Simulation summary

| formula | functional | remark | result |
|---|---|---|---|
| N(CH3)2 elimination from surface Al(N(CH3)2)3 leaving Al(N(CH3)2)2* and adsorbed N(CH3)2 on Al-terminated NiAl(100) | optB88-vdW//rev-vdW-DF2 | the same calculation in rev-vdW-DF2 missed its lab check | forward activation barrier from the adsorbed reactant 0.66 eV; transition-state energy referenced to the vapour-phase reactant -2.86 eV |
| the reaction MoO(OH)I2* → MoO2I2* + H* on Mo(111) | rev-vdW-DF2 | this method missed its lab check | forward activation barrier from the adsorbed reactant 1.17 eV |